Simulation summary

orthorhombic CrRb3Se4 (space group Fmm2) by r²SCAN → density 3.73 g/cm^3, energy above the convex hull of competing phases 89 meV/atom, cohesive energy 2.99 eV atom⁻¹, DOS(E_F) 0.69 per eV per atom
AgPS3 (space group C2/m) by r2SCAN+rVV10 → density 3.72 g/cm^3, energy above the convex hull of competing phases -1 meV/atom, cohesive energy 3.43 eV atom⁻¹
hexagonal Bi4V3CsSe (space group P6/mmm) by r²SCAN → density 7.44 g/cm^3, cohesive energy 3.22 eV atom⁻¹, DOS(E_F) 0.359 per eV per atom
fcc thorium, no spin by r²SCAN → density 12.04 g/cm^3, cohesive energy 5.94 eV atom⁻¹, DOS(E_F) 1.155 per eV per atom [experimental value: Th (Fm-3m): cohesive energy 5.963 eV per atom (enthalpy of sublimation); Th (cubic, Fm-3m): density 11.694 g/cm³ (298 K)]